Computed values

[r2SCAN+rVV10] amorphous Si3N4 with 4.3 NH2 and 4.3 NH per nm², inhibitor layer of HCOOH (bound by HCOOH + NH2* → CHO2* + NH3), 1.16 nm² cell, 0.9 molecules per nm² (remark: one patch of a glass that a learned potential made; the slab has a lower form): mean surface-adsorbate O-Si bond length = 1.72 Å, mean fragment charge (Bader) for the largest adsorbed piece of a molecule = -0.89 e, change in the cell's dipole moment from the uninhibited surface (positive if its positive end points outward) = -0.14 e Å